Simulation summary

[DFT-PBEsol] YZnAl in #44: volume per atom = 19.9 Å³/atom
[DFT-r2SCAN] FeMn in #221: total magnetic moment per atom = 1.51 Bohr magnetons per atom
[mTASK] BaBiPO₆ in #149: conduction-band effective mass = 0.66 mₑ
[rSCAN] Sc₃AlGaN₅ in #44: calculated minimum direct band gap = 1.488 eV
[WC] CaAg₆Si₂ in #123: N(E) within ~0.2 eV of EF = 0.294 states/eV per atom
[HSE12s] C4MnNS5 in C2/c, at 2 GPa: calculated electronic band gap = 1.60 eV
[DFT (LDA)] BaAg₂SnSe₃Te in #1, -3% biaxial strain in the (001) plane: E_strain = 8.644 meV/atom, average in-plane stress (tensile positive) = -1.674 GPa
[PET-OMat-S (machine-learned potential)] V₅S₆ in #163 (remark: without LO-TO splitting): highest phonon wavenumber at q = 0 (without LO–TO splitting) = 379 cm^-1